1. Σ11 (110) twist grain boundary in bcc Mo: DFT-r2SCAN (remark: this method missed its lab check) grain boundary energy 1.109 J/m², excess volume per area 0.11 Å
2. (22-47)[1-100] symmetric tilt GB in hcp Ru: DFT-r2SCAN (remark: this method missed its lab check) grain boundary energy 2.109 J/m², excess volume per area 0.32 Å
3. Σ3 (552)/(112)[1-10] asymmetric tilt grain boundary in CsCl-type IrAl: DFT-PBEsol (remark: not checked against measurements) grain boundary energy 1.487 J/m²
4. asymmetric 43.2° grain boundary (5 -8 4)/(-10 -2 1) (Σ35) in fcc Al: DFT-PBEsol (remark: not checked against measurements; a lower structure may exist; sensitive to the k-points) grain boundary energy 0.64 J/m²
5. Σ37 (610)[001] symmetric tilt grain boundary in fcc Rh: DFT-PBEsol (remark: the same calculation in r2SCAN missed its lab check) grain boundary energy 1.714 J/m²
6. Σ9 (221)[1-10] symmetric tilt grain boundary in diamond-cubic Si: DFT-r2SCAN (remark: not checked against measurements) grain boundary energy 0.226 J/m², excess volume per area 0.08 Å
7. Σ59 (553) symmetric [1-10] tilt boundary in fcc iridium: RPBE (remark: the same calculation in r2SCAN missed its lab check) grain boundary energy 1.407 J/m²
8. the (213) twin boundary in C11b WSi2: DFT-r2SCAN (remark: not checked against measurements) grain boundary energy 1.107 J/m², excess volume per area 0.09 Å
9. asymmetric 43.1° grain boundary (3 -15 5)/(13 -9 3) (Σ37) in L12 Al3Sc: RPBE (remark: not checked against measurements) grain boundary energy 1 J/m²
10. the (503)[010] symmetric tilt grain boundary in β-Sn: DFT-r2SCAN (remark: this method missed its lab check; r2SCAN puts another bulk phase lower; may depend on the cell's size; the boundary is a wide layer; sensitive to the k-points) grain boundary energy 0.214 J/m², excess volume per area 0.09 Å
11. [010]-tilt symmetric (1 0 11) grain boundary in MoSi₂ (C11b structure): DFT-r2SCAN (remark: not checked against measurements) grain boundary energy 2.249 J/m², excess volume per area 0.35 Å
12. the Σ13 (320)[001] symmetric tilt grain boundary in CsCl-type RuAl: DFT-r2SCAN (remark: not checked against measurements; may depend on the cell's size) grain boundary energy 1.554 J/m², excess volume per area 0.25 Å
13. asymmetric 46.8° grain boundary (1 -12 8)/(14 -3 2) (Σ19) in CsCl-type NiAl: RPBE (remark: not checked against measurements) grain boundary energy 1.15 J/m²
14. asymmetric 35° grain boundary (4 -7 7)/(-8 -3 3) in D022 Al3Ti: DFT-PBEsol (remark: not checked against measurements) grain boundary energy 1.44 J/m²
15. Σ25 [001] symmetrical tilt boundary on the (710) plane in face-centred cubic copper: RPBE (remark: the same calculation in r2SCAN missed its lab check; a lower structure may exist; may depend on the cell's size) grain boundary energy 0.686 J/m²
16. (20-23) twin boundary in WC-type WC: DFT-r2SCAN (remark: not checked against measurements) grain boundary energy 3.346 J/m², excess volume per area 0.12 Å
17. Σ51 (117)[1-10] symmetric tilt grain boundary in rock-salt HfN: DFT-r2SCAN (remark: not checked against measurements) grain boundary energy 1.761 J/m², excess volume per area 0.97 Å
18. the Σ5 (110)/(7-10)[001] asymmetric tilt grain boundary in rock-salt TiN: DFT-PBEsol (remark: not checked against measurements; may depend on the cell's size) grain boundary energy 2.153 J/m²
19. Σ29 (423)[11-2] symmetric tilt grain boundary in rock-salt MgO: DFT-r2SCAN (remark: not checked against measurements) grain boundary energy 2.413 J/m², excess volume per area 0.61 Å
20. asymmetric 61.9° grain boundary (1 -5 5)/(-7 -1 1) (Σ17) in A15 Mo3Al: RPBE (remark: not checked against measurements; may depend on the cell's size) grain boundary energy 1.86 J/m²
21. Σ13 (510)[001] symmetric tilt grain boundary in θ-CuAl2: RPBE (remark: not checked against measurements; a lower structure may exist; sensitive to the k-points) grain boundary energy 0.425 J/m²
22. Σ9 (552)/(-1-12)[1-10] asymmetric tilt grain boundary in bcc W: DFT-r2SCAN (remark: this method missed its lab check) grain boundary energy 2.832 J/m², excess volume per area 0.34 Å
23. the Σ19 (331)[1-10] symmetric tilt grain boundary in rock-salt TiC: DFT-PBEsol (remark: not checked against measurements) grain boundary energy 2.072 J/m²
24. the (10-13)[1-210] symmetric tilt grain boundary in hcp Os: DFT-PBEsol (remark: the same calculation in r2SCAN missed its lab check) grain boundary energy 0.952 J/m²
25. the (11-24)[1-100] symmetric tilt grain boundary in hcp Ti: DFT-PBEsol (remark: the same calculation in r2SCAN missed its lab check; may depend on the cell's size; the boundary is a wide layer) grain boundary energy 0.410 J/m²
26. Σ13 (431)[-111] symmetric tilt grain boundary in diamond-cubic C: DFT-PBEsol (remark: not checked against measurements) grain boundary energy 3.359 J/m²
27. (31-42) twin interface in hcp Hf: DFT-r2SCAN (remark: this method missed its lab check; may depend on the cell's size) grain boundary energy 0.923 J/m², excess volume per area 0.17 Å
28. fcc Ag with a Σ19 (331)[1-10] symmetric tilt grain boundary: DFT-PBEsol (remark: the same calculation in r2SCAN missed its lab check) grain boundary energy 0.593 J/m²
29. (30-31)[1-210] symmetric tilt grain boundary in AlB2-type TiB2: DFT-PBEsol (remark: not checked against measurements) grain boundary energy 2.863 J/m²
30. the Σ21 (541)[-111] symmetric tilt grain boundary in fcc Au: DFT-r2SCAN (remark: this method missed its lab check; may depend on the cell's size) grain boundary energy 0.375 J/m², excess volume per area 0.28 Å